Computed values

HSE06 gives the O–H complex (O_{P}–H_{i}) in indium(III) phosphide (InP) (charge +1, spin 1/2, about C3v symmetry, nucleus: P with 4 In at 2.55 to 2.56 Å, 8.11 Å from the atom with the most spin, mean of 3 alike) (remark: this charge is never the stable one; the isotropic part lacks core polarization) an isotropic ³¹P hyperfine coupling a of 29.2 MHz and an axial ³¹P hyperfine coupling b (A∥ = a + 2b) of 4.53 MHz.